First-principles data

[HSE06] cubic La2O3 [Ia-3], interstitial Ta atom: nearest-neighbour Ta–O distance, charge state -1 = 2.37 angstrom